* aqueous-phase peracetic acid oxidation of the Ge-Si bond in a Ge(SiH3)2(OH)-SiH3 cluster representing SiGe, stepwise oxidation mechanism, 3 additional explicit waters, etchant concentration 1 mol/L: PBE0-D3(BJ)/SMD//B3LYP-D4 (remark: this method missed its lab check; the vibrations don't confirm a saddle; ωB97M-V's barriers for Ge and SiGe are far above those from measured etch rates) Gibbs free energy barrier at 25 °C (largest rise from the reactants or any preceding minimum) 69.4 kJ mol⁻¹, base-10 logarithm of the per-bond Eyring rate in s⁻¹ at 25 °C and an etchant concentration of 1 mol L⁻¹ 0.6
* H3PO4-induced Si–N bond scission at the Si(OH)2-NH unit of the silicon nitride model ring Si(OH)2NH(SiH2NH)3 in water, associative pathway, 3 additional explicit waters, etchant concentration 1 mol/L: PBE0-D3(BJ)/SMD//B3LYP-D4 (remark: this method missed its lab check; ωB97M-V's Si-N barriers are far below those from measured etch rates) Gibbs free energy barrier at 25 °C (largest rise from the reactants or any preceding minimum) 38.0 kJ mol⁻¹, base-10 logarithm of the per-bond Eyring rate in s⁻¹ at 25 °C and an etchant concentration of 1 mol L⁻¹ 6.1